DFT results

Task: estimate the r²SCAN result for a neutral vacant tin site (Va_Sn) in Pd7Sn4 (P3_121).
Answer: change in net magnetic moment per vacancy 0.00 Bohr magnetons

Q: What does the study of doping limits (r²SCAN, against HSE06's band edges) give for Zr3SnO8 (P1)?
A: The p-type Fermi-level pinning energy above the valence-band maximum is 1.25 eV and the n-type doping limit below the CBM is 0.67 eV.

Task: estimate the r²SCAN result for MnAl2 (Immm).
Answer: minimum site-exchange energy of two unlike atoms 0.42 eV

Q: What does r²SCAN give for TiRh5 (P4/mmm)?
A: The mean surface energy of the equilibrium morphology is 2.449 J m-2, the flatness of the equilibrium crystal shape is 1.05, the elongation of the Wulff polyhedron is 1, the sphericity (Wulff construction) is 0.95 and the nanoparticle formation energy (size 5 nm) is -0.176 eV per atom.

Task: estimate the r²SCAN+rVV10 result for the (100) surface plane of P4Se4 (P2_1/c).
Answer: specific surface energy 0.17 J m-2

Task: estimate the r²SCAN+rVV10 result for AgMg2AlS4 (I-42m).
Answer: formation energy -1.28 eV per atom

Q: What does RPBE give for the (110) surface of NiRh3Zn4 (P4/mmm)?
A: The ΔE_ads of undissociated H2O at the RPBE level is -0.09 eV.

Task: estimate the r²SCAN0 result for Ca24CuMg7O32 (Fmmm) (remark: the magnetic order is undecided).
Answer: largest atom-resolved magnetic moment 0.80 Bohr magnetons and spontaneous magnetization 0.01 T

Task: estimate the r²SCAN+U result for Ca8HgZnFe6Si16O48 (C2) (gap: HSE06, wavelength: 589, thickness: 500).
Answer: computed EP at the smallest direct gap 0.00 eV

Q: What does r²SCAN give for InAl2Sb3 (Cc)?
A: The modulus of rigidity (G) is 29 GPa and the Young's modulus E is 73 GPa.

Q: What does r²SCAN give for Ag3VO4 (C2/c)?
A: The r2SCAN electronic dielectric constant is 5.91.

Task: estimate the r²SCAN+rVV10 result for LaBi3Ti3O12 (Pc).
Answer: magnetic moment per atom 0.00 μB per atom